{"formula": "beta-Si₃N₄", "case": "defect pair of substitutional B on the Si site and substitutional C on the Si site (B_Si–C_Si), q = +1, point group Cs", "xc": "RPBE at r2SCAN's lattice", "remark": "further local modes may be missing", "mean distance from C to 3 N neighbours (for the defect's C) [Å]": 1.395, "mean distance from B to 4 N neighbours (for the defect's B) [Å]": 1.575}